* tetragonal ordered Cs0.5Rb1.5S (#115): TASK hole mass (harmonic mean over directions) 2.538 m_e
* monoclinic I3InMn (#12): PBEsol (remark: doubtful: it includes the strain energy of another functional's geometry) energy of formation -0.50 eV per atom
* Sn3Te4 (C2/m), at 4.5 GPa: PBEsol lattice constant a 15.87 Å, lattice constant b 4.003 Å, lattice constant c 7.042 Å, density 7.119 g/cm³, mean distance to the nearest neighbour 2.970 Å
* HfTi2N3 (C2/m), +0.5% biaxial strain in the (010) plane: PET-OMat-S (machine-learned potential) energy relative to the unstrained cell 0.850 meV/atom, mean in-plane stress, positive in tension 2.595 GPa
* TiSnS2Se2 (Cm), -0.8% uniaxial strain along [010]: TM computed band gap 0.00 eV
* trigonal Cd6SSeTe4 (#156): MS0 computed band gap 0.55 eV
* cubic NV4 (#221), -0.5% biaxial strain in the (110) plane: MACE-MPA-0 (machine-learned potential) volume 12.3 Å³ per atom
* hexagonal Co7Ti (#187), +0.75% biaxial strain in the (0001) plane: PBEsol (remark: doubtful) net moment 1.04 μB per atom
* tetragonal Al2CoCuRh2Ti2 (#115): r2SCAN (remark: without LO-TO splitting) top optical phonon 358 cm⁻¹
* monoclinic Bi2InTlZn2 (#8): PBEsol energy of formation 0.12 eV per atom
* trigonal Ag2BiIn5Ni2 (#156), +1.5% biaxial strain in the (0001) plane: PBEsol energy relative to the unstrained cell 3.053 meV/atom, mean in-plane stress, positive in tension 1.555 GPa
* Rh3NiAl6 (Amm2): LDA (remark: doubtful: it includes the strain energy of another functional's geometry) energy of formation -0.79 eV per atom
* tetragonal Cu3Zr5 (#123): r2SCAN energy of formation -0.12 eV per atom
* orthorhombic Sr3As2 (tristrontium diarsenide) (#43): PET-OMat-S (machine-learned potential) bulk modulus 28 GPa
* rhombohedral CoFe3Si4 (#146): WC net moment 0.19 μB per atom
* TaVSe4 (P2/m): MS1 net moment 0.29 μB per atom
* trigonal S2TaTe2Ti (#156): PBEsol+DMFT largest lasting moment of a d shell in the paramagnet 0.133 μB, largest instantaneous moment of a d shell 1.517 μB, mass enhancement of the quasiparticles 1.071
* trigonal B2CaF8 (#164): mBEEF (remark: doubtful) hole mass (harmonic mean over directions) 7.386 m_e
* tetragonal Ag2O4PbSi (#82), at 8 GPa: HSE06 computed smallest direct gap 2.601 eV
* rhombohedral AlPSeZn (#160): MACE-MPA-0 (machine-learned potential) lowest optical phonon at the zone centre (negative if imaginary) 76.99 cm⁻¹
* monoclinic Ag2NiSn4 (#12): optB88-vdW computed band gap 0.00 eV
* monoclinic N4Sc3V (#13): optPBE-vdW density of states within about 0.4 eV of the Fermi level 0.360 states/eV per atom, largest spin moment on one atom 1.029 μB
* monoclinic Al7Co2Mn2 (#12): MACE-MPA-0 (machine-learned potential) volume 13.4 Å³ per atom
* cubic Al2Li (#225): RPA@r2SCAN (remark: doubtful: it includes the strain energy of another functional's geometry) energy of formation 0.16 eV per atom
* tetragonal LiPdSr2 (#123): vdW-DF2 density of states within about 0.2 eV of the Fermi level 0.595 states/eV per atom, mean Fermi velocity 5.173 10⁵ m/s, shear modulus (Hill average) 12.43 GPa, Young's modulus (Hill average) 31.63 GPa, elastic constant C11 52.19 GPa, elastic constant C12 13.72 GPa
* orthorhombic MoPtRh2 (#25), +0.75% uniaxial strain along [010]: vdW-DF-C09 volume 14.4 Å³ per atom
* wurtzite ZnSe (P63mc), -1.5% uniaxial strain along [11-20]: HSE06 computed band gap 2.33 eV [experimental value: unstrained ZnSe (wurtzite, P63mc): band gap 2.8 eV]
* monoclinic HfMoSe8Sn2 (#12), -2.25% biaxial strain in the (010) plane: PBEsol+DMFT largest lasting moment of a d shell in the paramagnet 1.321 μB, largest instantaneous moment of a d shell 2.167 μB, mass enhancement of the quasiparticles 1.950
* orthorhombic P2S2Se (#71): revTPSS (remark: doubtful: it includes the strain energy of another functional's geometry) energy of formation 0.16 eV per atom
* monoclinic C8H7NO2 (#4), at 0.5 GPa: rVV10 lowest optical phonon at the zone centre (negative if imaginary) 48.62 cm⁻¹
* gray arsenic (#166), +1% uniaxial strain along [1-100]: LDA (remark: without LO-TO splitting) top optical phonon 235 cm⁻¹ [experimental value: unstrained As (R-3m): highest zone-centre phonon 257 cm⁻¹ (A1g mode, crystalline As, Raman spectroscopy)]
* hexagonal Al2PtTa6 (#189): MACE-MPA-0 (machine-learned potential) elastic constant C44 74.49 GPa, Poisson's ratio (Hill average) 0.377, longitudinal speed of sound in a polycrystal 4.524 km/s, transverse speed of sound in a polycrystal 2.012 km/s, elastic Debye temperature 260.8 K